Computed values

Q: What does HSE06 hybrid DFT give for monoclinic Tl$_{5}$Br$_{4}$I (space group C2/m) ((001)-plane biaxial strain: -1.5%)?
A: The calculated minimum direct energy gap is 2.791 eV.

As measured, SiC (3C, F-43m) has a smallest direct gap of 6.0 eV (298 K).
Q: What does DD-RSH-CAM give for 21H-silicon carbide (space group P3m1)?
A: The calculated minimum direct energy gap is 4.001 eV.

Task: estimate the r2SCAN meta-GGA result for monoclinic Al$_{4}$Te$_{3}$Se$_{3}$ (space group Cm).
Answer: calculated minimum direct energy gap 2.762 eV

Task: estimate the r²SCAN0 result for RbK4AuAs2 (space group R-3m).
Answer: calculated minimum direct energy gap 2.530 eV

Q: What does HSE12 give for Ga2Al4Sb5P (space group P3m1)?
A: The calculated minimum direct energy gap is 0.836 eV and the median of the energy distribution of optical transitions is 4.438 eV.

Task: estimate the r²SCAN0 result for trigonal GeSb$_{4}$S$_{7}$ (space group P$\bar{3}$m1) ((0001)-plane biaxial strain: -0.75%).
Answer: calculated minimum direct energy gap 1.504 eV

Q: What does vdW-DF2 give for orthorhombic PbSnMgTe$_{3}$ (space group Imm2) ((100)-plane biaxial strain: +1%)?
A: The calculated minimum direct energy gap is 1.119 eV.

Q: What does rev-vdW-DF2 give for C14H14B2N2O12Pt (space group P-1) (at 4.5 GPa)?
A: The calculated minimum direct energy gap is 1.195 eV.